{"compound": "PtPdCo2Si4", "space_group": "Pm", "method": "PBEsol", "density of states at the Fermi level [states/eV per atom]": 0.241}
{"compound": "MnFe2CoNi8", "space_group": "Pmm2", "system": "biaxial ε∥ = +1.6%, (010) plane", "method": "PBE", "longest distance from Co to its first shell of neighbours [Å]": 2.580, "strain normal to the (010) plane [%]": -1.745}
{"compound": "Sn2HfGeN4", "space_group": "Cm", "system": "under uniaxial strain of +2.25% in the [100] direction", "method": "LAK", "electron effective mass [electron masses]": 0.51}
{"compound": "monoclinic Cr3Te4", "system": "ferromagnetic", "method": "r²SCAN", "remark": "doubtful: it includes the strain energy of another functional's geometry", "formation energy [eV per atom]": -0.43}
{"compound": "PbSi5C3Ge3", "space_group": "P3m1", "method": "r²SCAN", "density of states within about 0.4 eV of the Fermi level [states/eV per atom]": 0.262}
{"compound": "InGaSeTe", "space_group": "Fmmm", "system": "under uniaxial strain of +1.2% in the [100] direction", "method": "PBE", "theoretical band gap [eV]": 0.00}
{"compound": "MnFePt6", "space_group": "Fm-3m", "method": "PET-OMat-S (machine-learned potential)", "bulk modulus [GPa]": 204}
{"compound": "TiMo2N3", "space_group": "P-3m1", "system": "applied [0001]–[11-20] shear of +4.5%", "method": "PBE", "density of states within about 0.4 eV of the Fermi level [states/eV per atom]": 0.407, "energy relative to the unstrained cell [meV/atom]": 15.98, "shear stress [GPa]": 11.30}
{"compound": "ScNi2", "space_group": "Fd-3m", "method": "PBE", "remark": "without LO-TO splitting", "highest zone-center phonon [cm⁻¹]": 320}
{"compound": "ordered Mg0.5Zn0.5O", "space_group": "P3m1", "system": "under uniaxial strain of -2% in the [0001] direction", "method": "PBEsol", "energy relative to the unstrained cell [meV/atom]": 1.564, "uniaxial stress, positive in tension [GPa]": -1.866}
{"compound": "CdSnF6", "space_group": "R-3", "system": "+3% biaxial strain in the (0001) plane", "method": "LDA", "remark": "doubtful: it relaxed to a cell whose proportions differ from the given one's by over 8%", "energy relative to the unstrained cell [meV/atom]": 2.643, "mean in-plane stress, positive in tension [GPa]": 0.992}
{"compound": "PtS2", "system": "two-dimensional structure", "method": "GFN1-xTB (tight binding)", "mean in-plane Young's modulus of the sheet [N/m]": 50.74}
{"compound": "Cs2Ag2TiSe4", "space_group": "P4_2/mcm", "system": "at the lattice parameters of Cs2Ag2TiS4", "method": "HSE06", "theoretical band gap [eV]": 1.86}
{"compound": "ordered PbSe0.2Te0.8", "space_group": "R-3m", "system": "-4.5% axial strain along [11-20] at fixed cross-section", "method": "LDA", "energy relative to the unstrained cell [meV/atom]": 19.75, "uniaxial stress, positive in tension [GPa]": -4.734}
{"compound": "TiAl", "space_group": "P-6m2", "system": "biaxial ε∥ = -3%, (0001) plane", "method": "PBEsol", "remark": "doubtful", "energy relative to the unstrained cell [meV/atom]": 21.88}
{"compound": "fergusonite YNbO4", "space_group": "C2/c", "system": "under uniaxial strain of +2.25% in the [001] direction", "method": "PBEsol", "lowest optical phonon at the zone centre (negative if imaginary) [cm⁻¹]": 124.8, "mean electronic relative permittivity": 4.897, "long-wavelength refractive index (mean over directions)": 2.213}